DFT results

According to optB88-vdW//rev-vdW-DF2, the reaction Zn(Me-amd)* → Zn* + Me-amd* on Cu(111) (Me-amd: N,N'-dimethylacetamidinate) (remark: this method puts whole depositions too far uphill) has a reaction energy E$_{rxn}$, non-interacting separate adsorbates of 0.00 eV.